First-principles data

Formula & Symmetry & Functional & Result \\
\hline
CaBr$_2$Cl$_2$ & P-1, #2 & DFT-r2SCAN & crystallographic density D$_x$ 3.025 g/cm3; mean distance to the closest neighbouring atom 2.573 Å; cell length a 5.636 Å; cell length b 7.625 Å; lattice constant c 8.120 Å; average nearest-neighbor distance for chlorine atoms 2.435 Å \\
Cd4Mg2Se5Te & Cm & PET-OMat-S (machine-learned potential) & incompressibility 43 GPa \\